First-principles data

According to PBEsol on HSE06 geometries, a N self-interstitial next to N-site P in GaN (charge 0, spin 1/2, about Cs symmetry, nucleus: Ga with 3 N at 1.92 to 1.93 Å and 1 P at 2.17 Å, 2.17 Å from the atom with the most spin) (remark: the isotropic part lacks core polarization) has an isotropic ⁶⁹Ga hyperfine coupling a of -46.5 MHz and an axial ⁶⁹Ga hyperfine coupling b (A∥ = a + 2b) of -2.87 MHz.

At the PBEsol on HSE06 geometries level, Be on Ga's site next to Be on Ga's site in beta-Ga2O3 in C2/m (charge -1, spin 1/2, on the Ga site with 4 O at a mean 1.84 Å and the Ga site with 4 O at a mean 1.84 Å, about Cs symmetry, nucleus: Ga with 4 O at 1.83 to 1.87 Å, 3.45 Å from the atom with the most spin, mean of 2 alike) (remark: the isotropic part lacks core polarization) shows an isotropic ⁶⁹Ga hyperfine coupling a of -13.5 MHz and an axial ⁶⁹Ga hyperfine coupling b (A∥ = a + 2b) of 0.55 MHz.

At the r2SCAN on HSE06 geometries level, O on As's site next to Si on Ga's site in zinc-blende GaAs in F-43m (charge +1, spin 1/2, about C1 symmetry, nucleus: Ga with 3 As at 2.45 to 2.48 Å, with the most spin) (remark: this charge is never the stable one; the isotropic part lacks core polarization; in a test radical the isotropic part was over 25% off the all-electron value) shows an isotropic ⁶⁹Ga hyperfine coupling a of 1649 MHz and an axial ⁶⁹Ga hyperfine coupling b (A∥ = a + 2b) of 76.5 MHz.